First-principles data

At the r²SCAN with semicore states level, a Zn atom (bonded to 4 O at 1.90 to 2.14 Å) in amorphous indium zinc oxide with an atomic In:Zn ratio of 1:3 (defect-free, quenched sample 5) (remark: such values missed their lab check; a learned potential made the glass) shows a C_Q(⁶⁷Zn) of 38.4 MHz.

At the r2SCAN level, a Zn atom (bonded to 4 O; 3.29 Å from the defect) at an O vacancy with one H 2.7 Å away (charge -1; as H on metal; the missing O was bonded to 1 Ga and 2 Zn; the metals nearest to the vacant site are Ga at 1.4 Å, Zn at 1.8 Å, Ga at 2.9 Å, Zn at 3.4 Å and Ga at 3.7 Å) in amorphous InGaZnO4 of low density (5.53 g/cm³) (remark: such values missed their lab check; a learned potential made the glass; metals trap two of the electrons, and in HSE06 such forms are almost never as stable as charge +1) shows a C_Q(⁶⁷Zn) of 28.8 MHz and an electric field gradient asymmetry parameter of 0.73.

According to HSE06 on r²SCAN geometries, a Zn atom (bonded to 4 O; 3.07 Å from the defect) at an O vacancy holding two H (charge 0; as two H on metals; the missing O was bonded to 1 Ga and 3 Zn; nearest metals Ga at 1.6 Å, Zn at 2.1 Å, Zn at 2.2 Å, Zn at 3.0 Å and Zn at 3.5 Å) in amorphous Ga-Zn oxide (Ga:Zn = 1:5) (remark: such values missed their lab check; a learned potential made the glass; includes a lasting rearrangement of the glass) has a C_Q(⁶⁷Zn) of 16.4 MHz.

According to HSE06 on r²SCAN geometries, a Zn atom (bonded to 4 O; 2.51 Å from the defect) at interstitial H (charge +1; as a hydroxyl; nearest metals Ga at 2.3 Å, Zn at 2.5 Å, Zn at 2.5 Å, Ga at 2.9 Å and Ga at 3.1 Å) in amorphous gallium zinc oxide with an atomic Ga:Zn ratio of 2:1 (remark: such values missed their lab check; a learned potential made the glass) has a C_Q(⁶⁷Zn) of 16.2 MHz.

At the r2SCAN level, a Zn atom (bonded to 4 O; 3.89 Å from the defect) at an O vacancy with one H 2.1 Å away (charge -1; as H on metal; the missing O was bonded to 1 In, 1 Ga and 1 Zn; the metals nearest to the vacant site are Zn at 1.5 Å, Ga at 1.6 Å, In at 2.4 Å, Ga at 3.1 Å and Zn at 3.3 Å) in amorphous In-Ga-Zn oxide (In:Ga:Zn = 1:3:2) (remark: such values missed their lab check; a learned potential made the glass; the structure isn't a minimum in HSE06; metals trap two of the electrons, and in HSE06 such forms are almost never as stable as charge +1) shows a C_Q(⁶⁷Zn) of 20.1 MHz and an electric field gradient asymmetry parameter of 0.18.

At the LAK on r²SCAN geometries level, a Zn atom (bonded to 4 O; 3.87 Å from the defect) at interstitial H (charge +1; as a hydroxyl; nearest metals Zn at 2.4 Å, Zn at 2.5 Å, Ga at 2.6 Å, Zn at 2.7 Å and Ga at 3.4 Å) in amorphous Ga-Zn oxide (Ga:Zn = 1:2) (remark: such values missed their lab check; a learned potential made the glass; includes a lasting rearrangement of the glass) shows a C_Q(⁶⁷Zn) of 32.3 MHz.

At the HSE06 on r²SCAN geometries level, a Zn atom (bonded to 5 O; to 6 O without the defect; 2.30 Å from the defect) at an O vacancy holding one H (charge -1; as H on metal; the missing O was bonded to 4 Zn; nearest metals Zn at 1.7 Å, Zn at 1.8 Å, Zn at 2.3 Å, Zn at 3.2 Å and Zn at 3.4 Å) in amorphous In-Zn oxide (In:Zn = 1:2) (remark: such values missed their lab check; a learned potential made the glass; it may ionize in a larger cell; metals trap two of the electrons, and in HSE06 such forms are almost never as stable as charge +1; includes a lasting rearrangement of the glass) shows a C_Q(⁶⁷Zn) of -22.4 MHz.

According to LAK on r²SCAN geometries, a Zn atom (bonded to 4 O at 1.92 to 2.07 Å) (the higher in coupling of 2 such) in amorphous In-Zn oxide (In:Zn = 1:5) (defect-free, quenched sample 6) (remark: such values missed their lab check; a learned potential made the glass) has a C_Q(⁶⁷Zn) of 26.1 MHz.